Computed values

Q: What does PBEsol on HSE06 geometries give for a C dangling bond (backed by three Si, a C adatom over a second-layer C) (charge +1; at the interface at the Si face (0001) of 4H-SiC; nearest its centre are C at 0.0 Å, C at 1.7 Å and Si at 1.9 Å) in a stack of 4H-SiC substrate with its polar faces covered by nitrided SiO2 (remark: atoms' shifts narrowly missed their lab check; one small model of the interface)?
A: The defect-induced initial-state ΔE_B(C 1s) for one atom at a distance of 0.0 Å from the defect center is 1.71 eV, the defect-induced initial-state ΔE_B(C 1s) for one atom at a distance of 1.7 Å from the defect center is 2.31 eV, the initial-state ΔBE(Si 2p) due to the defect (avg. of 3 atoms, 1.9 Å from defect center) is 0.95 eV, the defect-induced initial-state ΔE_B(O 1s) for one atom at a distance of 3.2 Å from the defect center is 0.45 eV, the initial-state ΔBE(C 1s) due to the defect (avg. of 5 atoms, 3.3 Å from defect center) is 0.58 eV and the defect-induced initial-state ΔE_B(C 1s) for one atom at a distance of 3.4 Å from the defect center is 0.59 eV.